At the PBE level, the neutral point defect Te_Ge in hexagonal GST124 (calculated in a cell of 28 atoms) shows an electronic DOS in a window of about ±0.4 eV centered on the Fermi energy of 0.485 states/eV per atom. At the r2SCAN level, the point defect Bi_Hf (5-fold site) in tetragonal Hf4N3 (I4/mmm, tetragonal) (dopant: Bi, 25%) shows an electronic DOS in a window of about ±0.4 eV centered on the Fermi energy of 0.381 states/eV per atom. At the PBE level, the point defect C_P (next to 1 Mo, 3 Ta and 2 W) in monoclinic MoWTaP3 (Cm, monoclinic) (dopant: C, 11.1%) shows an electronic DOS in a window of about ±0.4 eV centered on the Fermi energy of 0.410 states/eV per atom. According to PBE, the neutral point defect Ta_i in monoclinic Ta3BaO6 (Cm, monoclinic) (calculated in a cell of 30 atoms) has an electronic DOS in a window of about ±0.4 eV centered on the Fermi energy of 0.300 states/eV per atom. At the PBEsol level, the neutral point defect V_O (next to 2 Ru and 1 Ti) in rhombohedral Ru3TiO8 (R-3, rhombohedral) (calculated in a cell of 24 atoms) shows an electronic DOS in a window of about ±0.4 eV centered on the Fermi energy of 0.681 states/eV per atom. According to r2SCAN, the point defect Au_Pd in monoclinic PdPt5Si3 (C2, monoclinic) (1 of 4 replaced) has an electronic DOS in a window of about ±0.4 eV centered on the Fermi energy of 0.260 states/eV per atom. According to r2SCAN, the point defect Sb_Te in trigonal ZrHfSe3Te (P3m1, trigonal) (1 of 4 replaced) has an electronic DOS in a window of about ±0.4 eV centered on the Fermi energy of 0.192 states/eV per atom. At the PBEsol level, the point defect Sn_Ge (site 1 of 2) in monoclinic Pd3PtGe2Si2 (Pm, monoclinic) (dopant: Sn, 25%) shows an electronic DOS in a window of about ±0.4 eV centered on the Fermi energy of 0.269 states/eV per atom. At the r2SCAN level, the point defect N_O in tetragonal tin monoxide (1 of 16 replaced) shows an electronic DOS in a window of about ±0.4 eV centered on the Fermi energy of 0.083 states/eV per atom. At the rev-vdW-DF2 level, orthorhombic MoW2NbSe8 (Pmm2, orthorhombic) shows an electronic DOS in a window of about ±0.4 eV centered on the Fermi energy of 0.275 states/eV per atom. According to PBEsol, the point defect Cu_Si (next to 1 Ni, 5 Pt and 2 Si) in monoclinic NiPt3Si4 (P21/m, monoclinic) (dopant: Cu, 6.25%) has an electronic DOS in a window of about ±0.4 eV centered on the Fermi energy of 0.242 states/eV per atom. According to LDA, the neutral point defect v_V in trigonal MoVS2Se2 (P3m1, trigonal) (calculated in a cell of 24 atoms) has an electronic DOS in a window of about ±0.4 eV centered on the Fermi energy of 0.290 states/eV per atom, a cell spin magnetic moment of 0.002 μB and a largest local magnetic moment (spin contribution) of 0.001 μB. At the r²SCAN+D3(BJ) level, the neutral point defect Cu_In in tetragonal In4CuAg (I422, tetragonal) (calculated in a cell of 24 atoms) shows an electronic DOS in a window of about ±0.4 eV centered on the Fermi energy of 0.376 states/eV per atom. At the LDA level, the neutral point defect Te_Se (next to 3 Mo) in trigonal MoTiSe2Te2 (P3m1, trigonal) (calculated in a cell of 24 atoms) shows an electronic DOS in a window of about ±0.4 eV centered on the Fermi energy of 0.468 states/eV per atom. According to PBEsol, C49 titanium disilicide has an electronic DOS in a window of about ±0.4 eV centered on the Fermi energy of 0.282 states/eV per atom. According to SCAN, hexagonal Pb2Mg (P-6m2, hexagonal) has an electronic DOS in a window of about ±0.4 eV centered on the Fermi energy of 0.460 states/eV per atom. At the PBE level, the neutral point defect V_Si (next to 3 C) in orthorhombic Si4C3Ge (Amm2, orthorhombic) (calculated in a cell of 32 atoms) shows an electronic DOS in a window of about ±0.4 eV centered on the Fermi energy of 0.095 states/eV per atom. At the PBE level, the point defect Cl_N (site 2 of 2) in orthorhombic Ti4CN3 (Pmmm, orthorhombic) (dopant: Cl, 8.33%) shows an electronic DOS in a window of about ±0.4 eV centered on the Fermi energy of 0.416 states/eV per atom. According to PBEsol, orthorhombic Ti3NbSi4 (Pmmm, orthorhombic) has an electronic DOS in a window of about ±0.4 eV centered on the Fermi energy of 0.608 states/eV per atom. According to LDA, Zr substituting for Ti in TiTaSi4 (C2) (1 in 5) has an electronic DOS in a window of about ±0.4 eV centered on the Fermi energy of 0.413 states/eV per atom. According to PBE+D3(BJ), the neutral point defect F_i in trigonal WTaS2Se2 (P3m1, trigonal) (calculated in a cell of 24 atoms) (remark: doubtful) has an electronic DOS in a window of about ±0.4 eV centered on the Fermi energy of 0.337 states/eV per atom. According to revPBE, cubic Bi5Si3 (Pm-3m, cubic) (remark: doubtful) has an electronic DOS in a window of about ±0.4 eV centered on the Fermi energy of 0.499 states/eV per atom. At the PBEsol level, Pb substituting for Ti in δ-TiH2 (Fm-3m) (1 in 8) shows an electronic DOS in a window of about ±0.4 eV centered on the Fermi energy of 0.461 states/eV per atom. According to PBE, B1 tantalum carbide has an electronic DOS in a window of about ±0.4 eV centered on the Fermi energy of 0.307 states/eV per atom. According to LDA, Hf3Rh3SiGe2 (P-6) has an electronic DOS in a window of about ±0.4 eV centered on the Fermi energy of 0.560 states/eV per atom. According to r2SCAN, the point defect Ni_Cu in rhombohedral Cu3InO2 (R-3m, rhombohedral) (1 of 12 replaced) has an electronic DOS in a window of about ±0.4 eV centered on the Fermi energy of 0.188 states/eV per atom. At the PBE level, the point defect Pb_Ge in rhombohedral ordered NiGe0.25Si0.75 (R3, rhombohedral) (1 of 4 replaced) shows an electronic DOS in a window of about ±0.4 eV centered on the Fermi energy of 0.410 states/eV per atom. At the PBE+D3(BJ) level, the neutral point defect Cu_i in trigonal NbSSe (P3m1, trigonal) (calculated in a cell of 36 atoms) (remark: doubtful) shows an electronic DOS in a window of about ±0.4 eV centered on the Fermi energy of 0.663 states/eV per atom. At the r²SCAN+rVV10 level, tetragonal NiPtSi2 (P4mm, tetragonal) shows an electronic DOS in a window of about ±0.4 eV centered on the Fermi energy of 0.257 states/eV per atom. According to r2SCAN, the neutral point defect V_C in niobium gallium carbide MAX phase (calculated in a cell of 32 atoms) has an electronic DOS in a window of about ±0.4 eV centered on the Fermi energy of 0.443 states/eV per atom. According to PBE, a sheet of Ta2ZnSe5 has an electronic DOS in a window of about ±0.4 eV centered on the Fermi energy of 0.524 states/eV per atom. At the PBE level, the neutral point defect Na_Ti in O3-TiNaO2 (R-3m, rhombohedral) (calculated in a cell of 28 atoms) shows an electronic DOS in a window of about ±0.4 eV centered on the Fermi energy of 0.336 states/eV per atom, a DOS spin polarization near EF of 18.29 %, a cell spin magnetic moment of 2.37 μB and a largest local magnetic moment (spin contribution) of 0.333 μB.